Calculated properties

Calculations on Ta2Mo3 (space group I4/mmm) with r2SCAN meta-GGA yield a bulk modulus B_0 of 248 GPa. With r2SCAN meta-GGA, we obtain for the (01-11) surface of K2PbF6 (space group P-3m1) an ionization energy of 9.28 eV. With r2SCAN meta-GGA, we obtain for rhombohedral Mg₃N₂(01-15) (space group R3m, No. 160) a surface formation energy of 1.44 J/m2. Calculations on hexagonal NbTa₃ZrN₆(11-22) (space group P6₃22, No. 182) with r2SCAN meta-GGA yield a surface formation energy of 2.30 J/m2. Calculations on monoclinic In₄RaSe₇ (space group Pc, No. 7) (temperature: 300) with r2SCAN meta-GGA yield a c-axis lattice thermal conductivity at 300 K from the Boltzmann transport equation with r2SCAN of 0.27 W/(m K). With r2SCAN, for the best-conducting or the mean polarisation, we obtain for tetragonal NbLi₄O₄ (space group I4/m, No. 87) a threshold energy for interband transitions to give ε″ = 1 (most conductive or averaged polarisation) of 8.40 eV and an energy of the lowest-lying plasmon mode for the most conducting or the mean polarization of 3.40 eV. With r2SCAN meta-GGA, we obtain for hexagonal IrBa₃N₃ (space group P6₃/m, No. 176) a maximum local magnetic moment of 0.18 μB, a spontaneous magnetization of 0.00 T, a magnitude of the spin polarisation P at the Fermi energy of 0.00 % and an E(lowest non-FM order) − E(FM) of -21 meV per magnetic atom. With r2SCAN meta-GGA, we obtain for orthorhombic GaNi₈Co₇ (space group Pmm2, No. 25) a G of 85 GPa and a Young's modulus of 224 GPa.